Simulation summary

crystal & symmetry & system & method & density [g/cm³] & mean distance to the nearest neighbour [Å] & lattice constant a [Å] & lattice constant c [Å] & mean distance from La to its 12 nearest neighbours [Å] & mean distance from Sc to its 12 nearest neighbours [Å] \\
\hline
LaScAl2O6 & P4/mmm & 1 + 1 superlattice & r²SCAN & 5.472 & 1.984 & 3.702 & 7.393 & 2.657 & 2.576 \\